Compound, Symmetry, System, Functional, Nitrogen–tungsten bond distance in the defect center [Å]
bixbyite In2O3, Ia-3, "N on O's site next to W on In's site, charge +2, C1 symmetry", PBEsol at r2SCAN's lattice, 1.811